Calculated properties

Within ωB97M-V//PBE0-D3(BJ), the gas-phase reaction Cr(C2Me2)(CO)5 → Cr(C2Me2)(CO)4 + CO (C2Me2: 2-butyne) (remark: this method missed its lab check) is found to have a bond dissociation enthalpy at 298 K of 58.2 kJ/mol, a Gibbs energy of reaction at 298 K and 1 bar of 14 kJ/mol, a Gibbs energy of reaction at 500 K and 1 bar of -16 kJ/mol and a Gibbs energy of reaction at 700 K and 1 bar of -46 kJ/mol.